Calculated properties

With rev-vdW-DF2, we obtain for AlI/IrAl(110) with mixed Al/Ir termination a shortest Al–Ir bond length between adsorbate and surface of 2.45 Å, a shortest aluminum-aluminum bond from adsorbate to surface of 2.89 Å and an Al-I bond length of the adsorbed species of 2.48 Å.